Computed values

Formula & Space group & System & Functional & Remark & Result \\
\hline
Ge₃SiO₈ & P2/m & - & HSE06@PBE & - & calculated band gap 3.99 eV \\
Pt₃NiSi₈ & Cmmm & at 5 GPa & DFT (r2SCAN) & - & calculated band gap 0.00 eV \\
CoPt₂Ni₃Si₆ & P4mm & -1% biaxial strain in the (001) plane & SevenNet-l3i5 (machine-learned potential) & doubtful: it relaxed to a cell whose proportions differ from the given one's by over 8% & volume 12.4 Å³/atom \\
ScPtCu₄ & F-43m & - & DFT (LDA) & - & density of states within about 0.2 eV of the Fermi level 0.667 states/eV per atom \\
GaAlAs₂ & Pmc2₁ & - & DFT (PBEsol) & - & volume 22.8 Å³/atom \\
ScBSb₂ & Amm2 & - & DFT (PBEsol) & - & calculated band gap 0.00 eV \\
cesium lithium molybdate & I-4 & - & DFT (LDA) & - & volume 18.8 Å³/atom \\
HfMoN₂ & P-6m2 & - & DFT (PBEsol) & - & volume 12.4 Å³/atom \\